First-principles data

We ran r2SCAN on an O atom (bonded to 2 In and 1 Ga; 3.77 Å from the defect) at an O vacancy (charge 0; the missing O was bonded to 1 In, 1 Ga and 1 Zn; nearest metals In at 1.4 Å, Ga at 1.4 Å, Zn at 2.6 Å, Zn at 3.4 Å and Zn at 3.5 Å) in low-density amorphous InGaZnO4 (5.24 g/cm³) (remark: not checked against measurements; a learned potential made the glass; with the core hole its sign may differ) and found that its initial-state O 1s core-level binding energy shift relative to the O average in the defect-free film is -0.04 eV and its initial-state O 1s core-level shift (CLS) from the same atom's binding energy in the pristine structure is 0.01 eV.

We ran r2SCAN on an O atom (bonded to 3 In; to 4 In without the defect; 1.80 Å from the defect) at interstitial H (charge +1; as a hydroxyl; nearest metals In at 2.7 Å, In at 2.8 Å, In at 2.8 Å, In at 3.0 Å and In at 3.0 Å) in non-crystalline In-Ga oxide of metal composition In:Ga = 3:1 (remark: not checked against measurements; a learned potential made the glass; includes a lasting rearrangement of the glass; without the cell's charged background, about 0.2 eV higher per unit of positive charge; with the core hole its sign may differ) and found that its initial-state O 1s core-level binding energy shift relative to the O average in the defect-free film is -0.17 eV and its initial-state O 1s core-level shift (CLS) from the same atom's binding energy in the pristine structure is -0.21 eV.

When an O atom (neighbours Ga at 1.83 Å (which has 4 O), Ga at 1.86 Å (3 O), Zn at 1.93 Å (4 O); 2.71 Å from the defect) at an O vacancy (charge 0; the missing O was bonded to 3 In and 1 Ga; nearest metals Ga at 1.8 Å, In at 2.0 Å, In at 2.4 Å, In at 2.5 Å and Ga at 3.5 Å) in amorphous InGaZnO_x (In/Ga/Zn molar ratio 2/1/2) is calculated with r2SCAN (remark: not checked against measurements; a learned potential made the glass; with the core hole its sign may differ), the initial-state O 1s core-level binding energy shift relative to the O average in the defect-free film is 0.42 eV and the initial-state O 1s core-level shift (CLS) from the same atom's binding energy in the pristine structure is 0.53 eV.

When an O atom (bonded to 1 In and 2 Ga; 3.27 Å from the defect) at an O vacancy (charge +2; the missing O was bonded to 4 Ga; nearest metals Ga at 2.2 Å, Ga at 2.2 Å, Ga at 2.5 Å, Ga at 2.7 Å and Ga at 3.5 Å) in non-crystalline In-Ga oxide of metal composition In:Ga = 1:5 is calculated with r2SCAN (remark: not checked against measurements; a learned potential made the glass; without the cell's charged background, about 0.2 eV higher per unit of positive charge; with the core hole its sign may differ), the initial-state O 1s core-level binding energy shift relative to the O average in the defect-free film is -0.12 eV and the initial-state O 1s core-level shift (CLS) from the same atom's binding energy in the pristine structure is 0.15 eV.

We ran r2SCAN on an O atom (bonded to 1 Ga and 3 Zn; to 1 Ga and 2 Zn without the defect; 2.72 Å from the defect) at interstitial H (charge -1; as H on metal; nearest metals Ga at 1.6 Å, Zn at 2.0 Å, Ga at 2.6 Å, Ga at 2.9 Å and Ga at 3.0 Å) in amorphous InGaZnO_x (In/Ga/Zn molar ratio 1/3/2) (remark: not checked against measurements; a learned potential made the glass; usually not the lowest form at this charge; without the cell's charged background, about 0.2 eV higher per unit of positive charge; with the core hole its sign may differ) and found that its initial-state O 1s core-level binding energy shift relative to the O average in the defect-free film is -0.62 eV and its initial-state O 1s core-level shift (CLS) from the same atom's binding energy in the pristine structure is -0.34 eV.

When an O atom (bonded to 4 Zn; 3.89 Å from the defect) at an O vacancy (charge 0; the missing O was bonded to 2 In and 2 Zn; nearest metals In at 1.7 Å, Zn at 2.3 Å, In at 2.5 Å, Zn at 2.6 Å and Zn at 3.1 Å) in non-crystalline In-Zn oxide of metal composition In:Zn = 1:3 is calculated with r2SCAN (remark: not checked against measurements; a learned potential made the glass; it may ionize in a larger cell; includes a lasting rearrangement of the glass; with the core hole its sign may differ), the initial-state O 1s core-level binding energy shift relative to the O average in the defect-free film is -0.38 eV and the initial-state O 1s core-level shift (CLS) from the same atom's binding energy in the pristine structure is -0.22 eV.

When an O atom (bonded to 1 In, 1 Ga and 1 Zn; 3.79 Å from the defect) at an O vacancy holding one H (charge -1; as H on metal; the missing O was bonded to 2 In, 1 Ga and 1 Zn; nearest metals In at 1.5 Å, In at 1.8 Å, In at 2.6 Å, In at 2.8 Å and Ga at 3.4 Å) in amorphous In-Ga-Zn oxide (In:Ga:Zn = 2:3:1) is calculated with r2SCAN (remark: not checked against measurements; a learned potential made the glass; metals trap two of the electrons, and in HSE06 such forms are almost never as stable as charge +1; without the cell's charged background, about 0.2 eV higher per unit of positive charge; with the core hole its sign may differ), the initial-state O 1s core-level binding energy shift relative to the O average in the defect-free film is -0.98 eV and the initial-state O 1s core-level shift (CLS) from the same atom's binding energy in the pristine structure is 0.05 eV.

When an O atom (bonded to 1 In, 1 Ga and 1 Zn; 3.61 Å from the defect) at an O vacancy holding two H (charge 0; as two H on metals; the missing O was bonded to 3 In; nearest metals In at 2.1 Å, In at 2.1 Å, In at 2.1 Å, Ga at 3.2 Å and Zn at 3.7 Å) in amorphous InGaZnO_x (In/Ga/Zn molar ratio 1/2/1) is calculated with r2SCAN (remark: not checked against measurements; a learned potential made the glass; with the core hole its sign may differ), the initial-state O 1s core-level binding energy shift relative to the O average in the defect-free film is -0.09 eV and the initial-state O 1s core-level shift (CLS) from the same atom's binding energy in the pristine structure is -0.18 eV.